Computed values

When trigonal Rb$_2$GeF$_6$ (gap: HSE06, wavelength: 589, thickness: 500) is calculated with r2SCAN with independent particles and HSE06's gap, where absorption reaches 1 per μm, the photon energy at which the absorption coefficient reaches 1 μm⁻¹ is 9.02 eV.